{"formula": "abstraction reaction NbBr5 + CH3 → NbBr4 + CH3Br in the gas phase", "xc": "ωB97M-V//ωB97X-D3(BJ)", "remark": "this method missed its lab check on activation energies", "enthalpy of activation at 298 K (doublet pathway, from separated reactants) [kJ/mol]": 9.9}